* isolated Mg adatom on Ag(100): r²SCAN+rVV10 distance to the closest Ag atom at the energetically most favorable site 2.73 Å, height above the topmost atom of the clean surface at the most stable adsorption site 1.81 Å, Bader charge at the lowest-energy site 1.09 e, unsigned Hirshfeld spin moment of the adatom in its ground-state adsorption site 0.00 μ_B